DFT results

* gamma-MnO2 in C2/m, #12, (001)-oriented surface, 15.0 Å thin film: r2SCAN+rVV10 (remark: not the ground state) E_vac − E_CBM 7.0 eV; vs observed: MnO2 (β, P42/mnm): electron affinity = 5.29 eV (pyrolytic, n-type, high vacuum after heat treatment)
* rhombohedral CKNO in R3m, #160, (11-20)-oriented surface, 12.5 Å thin film: r²SCAN E_vac − E_CBM 1.0 eV
* monoclinic Lu2O3 in C2/m, #12, (100)-oriented surface, 11.2 Å thin film: GGA-PBEsol E_vac − E_CBM 2.0 eV; vs observed: Lu2O3 (Ia-3): electron affinity = 2 eV
* rhombohedral Hg3MgSeTe3 in R3m, #160, (11-20)-oriented surface, 11.3 Å thin film: HSE E_vac − E_CBM 4.3 eV